Simulation summary

Crystal; System; Theory; Remark; Result
O(2×2)/Ru(0001) surface with hcp-site O at 1/4 ML coverage; "surface Ru atom (bonded to O and 9 Ru, and to Mo of the adsorbate; 1.2 Å below the adsorbate-free surface's top heavy atom; one of 3 alike) beside reacted MoCl5 (split into Cl4Mo (on Ru) and Cl (on Ru)), adsorbed at an areal density of 0.99/nm²"; r2SCAN ΔSCF on r2SCAN+rVV10 geometries; "its lab check passed, but had no case like this; other products may be lower"; "Ru 3d5/2 binding energy (referenced to the Fermi level, calibrated to one measured line) 280.12 eV; XPS chemical shift of Ru 3d5/2 from the substrate component 0.12 eV; Ru 3d5/2 initial-state shift vs. the substrate line 0.09 eV; screening component of the substrate-referenced ruthenium 3d5/2 binding-energy shift 0.03 eV"
clean RuAl(110) surface; "surface Ru atom (bonded to 6 Al and 4 Ru, and to F of the adsorbate; level with the adsorbate-free surface's top heavy atom) beside reacted HF (split into F (on Al and Ru) and H (on Ru)), adsorbed at an areal density of 1.00/nm²"; r2SCAN ΔSCF on r2SCAN+rVV10 geometries; "its lab check passed, but had no case like this; its calibration, in a metal, may not carry over; other products may be lower"; Ru 3d5/2 binding energy (referenced to the Fermi level, calibrated to one measured line) 278.51 eV